Computed values

[DFT (r2SCAN)] a-GaZnO (Ga:Zn = 1:2), O atom (bonded to 4 Zn; 3.58 Å from the defect) at an O vacancy with one H 2.6 Å away (charge -1; as H on metal; the missing O was bonded to 4 Zn; the metals nearest to the vacant site are Zn at 1.5 Å, Zn at 1.6 Å, Zn at 1.8 Å, Zn at 2.1 Å and Zn at 3.5 Å) (remark: not checked against measurements; a learned potential made the glass; metals trap two of the electrons, and in HSE06 such forms are almost never as stable as charge +1; without the cell's charged background, about 0.2 eV higher per unit of positive charge; with the core hole its sign may differ): O 1s binding energy shift in the initial-state approximation, relative to the O mean in the pristine film = 0.28 eV, initial-state chemical shift of the O 1s XPS binding energy from the same atom's defect-free value = -0.23 eV
[DFT (r2SCAN)] Ga2O3 in the amorphous state, O atom (bonded to 3 Ga; 3.99 Å from the defect) at interstitial H (charge +1; as a hydroxyl; nearest metals Ga at 2.4 Å, Ga at 2.5 Å, Ga at 2.7 Å, Ga at 3.0 Å and Ga at 3.5 Å) (remark: not checked against measurements; a learned potential made the glass; includes a lasting rearrangement of the glass; without the cell's charged background, about 0.2 eV higher per unit of positive charge; with the core hole its sign may differ): O 1s binding energy shift in the initial-state approximation, relative to the O mean in the pristine film = 0.03 eV, initial-state chemical shift of the O 1s XPS binding energy from the same atom's defect-free value = 0.10 eV